DFT results

## wurtzite GaN (space group P63mc), As on N's site next to interstitial F, charge 0, spin 1/2, about Cs symmetry, nucleus: Ga with 4 N at 1.97 to 2.01 Å and 1 F at 2.04 Å, 3.79 Å from the atom with the most spin, mean of 2 alike
DFT-HSE06 results
remark: this charge is never the stable one; the isotropic part lacks core polarization
principal ⁶⁹Ga hyperfine value (smallest in size): -12.1 MHz
principal ⁶⁹Ga hyperfine value (middle in size): -13.5 MHz
principal ⁶⁹Ga hyperfine value (largest in size): -13.6 MHz